First-principles data

formula & system & functional & remark & average F nearest-neighbor distance [Å] & min. NN distance of F [Å] & maximum nearest-neighbor (NN) distance d_max of F [Å] & F displacement from the substitutional site [Å] & net magnetisation per impurity atom [μ_B] & mean bond distance between the atom to be replaced and its first neighbours in the perfect host crystal [Å] \\
\hline
MoTe2 (2H polytype, P63/mmc) containing 5.4×10²⁰ F atoms per cm³ on 2.08% of its Te lattice sites & bulk layered crystal, periodic array of neutral dopants, at the undoped r2SCAN+rVV10 lattice, site symmetry m & r2SCAN+rVV10 & not checked against measurements; another form is close in energy, and other methods may prefer it & 2.392 & 2.177 & 2.821 & 0.69 & 1 & 2.722 \\